First-principles data

Compound & Symmetry & System & Functional & Calculated band gap [eV] \\
\hline
hexagonal CoSnO2 & P6_3/mmc, no. 194 & keeping the CrSnO2 lattice & HSE06 & 0.00 \\
Ca2YS3 & P-3m1 & - & HSE06 & 0.00 \\